Simulation summary

Calculations on CaRh3Ga2 in P6/mmm, no. 191 with DFT-r2SCAN yield a Vzz at the Ca nucleus of 0.65 ×10²¹ V/m², an EFG asymmetry (Ca) of 0.00, a size of the Ca NMR quadrupolar coupling CQ of 0.644 MHz, a highest pure quadrupole resonance frequency of calcium of 0.138 MHz, a Vzz at the Rh nucleus of -6.47 ×10²¹ V/m² and an EFG asymmetry (Rh) of 0.80.
Calculations on Ba2Pd6SiSb in R-3m, no. 166 with DFT-r2SCAN yield a Vzz at the Ba nucleus of -4.87 ×10²¹ V/m², an EFG asymmetry (Ba) of 0.00, a size of the Ba NMR quadrupolar coupling CQ of 27.8 MHz, a highest pure quadrupole resonance frequency of barium of 13.9 MHz, a Vzz at the Pd nucleus of -10.1 ×10²¹ V/m² and an EFG asymmetry (Pd) of 0.81.
With r²SCAN+U, we obtain for BaCrF4 in C2/m a Vzz at the Ba nucleus of 2.48 ×10²¹ V/m², an EFG asymmetry (Ba) of 0.34, a size of the Ba NMR quadrupolar coupling CQ of 14.1 MHz, a highest pure quadrupole resonance frequency of barium of 7.20 MHz, a Vzz at the Cr nucleus of 2.85 ×10²¹ V/m² and an EFG asymmetry (Cr) of 0.51.
With DFT-r2SCAN, we obtain for Li2Mg6Au in P-3m1, no. 164 a Vzz at the Li nucleus of 0.00 ×10²¹ V/m².
Calculations on La2CuMnO6 in C2/m with r²SCAN+U yield a Vzz at the La nucleus of -8.14 ×10²¹ V/m², an EFG asymmetry (La) of 0.91, a size of the La NMR quadrupolar coupling CQ of 40.5 MHz, a highest pure quadrupole resonance frequency of lanthanum of 7.91 MHz, a Vzz at the Cu nucleus of -21.2 ×10²¹ V/m² and an EFG asymmetry (Cu) of 0.05.
Calculations on Cs2Se4S in P-1, no. 2 with r²SCAN+rVV10 yield a Vzz at the S nucleus of -22.9 ×10²¹ V/m², an EFG asymmetry (S) of 0.64, a size of the S NMR quadrupolar coupling CQ of 38.4 MHz and a highest pure quadrupole resonance frequency of sulfur of 20.5 MHz.
Calculations on CuCo3(PO4)4 in Pm, no. 6 with r²SCAN+U yield a Vzz at the Cu nucleus of -18.7 ×10²¹ V/m², an EFG asymmetry (Cu) of 0.59, a size of the Cu NMR quadrupolar coupling CQ of 99.6 MHz and a highest pure quadrupole resonance frequency of copper of 52.6 MHz.
Calculations on SrAgSn3 in Cmcm, no. 63 with DFT-r2SCAN yield a Vzz at the Sr nucleus of 0.79 ×10²¹ V/m², an EFG asymmetry (Sr) of 0.68, a size of the Sr NMR quadrupolar coupling CQ of 5.79 MHz, a highest pure quadrupole resonance frequency of strontium of 0.928 MHz, a Vzz at the Ag nucleus of -3.65 ×10²¹ V/m² and an EFG asymmetry (Ag) of 0.16.